With r2SCAN+rVV10, we obtain for HgCd4Se5 (I-4m2) (+3% biaxial strain in (100), no Poisson relaxation) a computed VBM–CBM gap of 0.38 eV.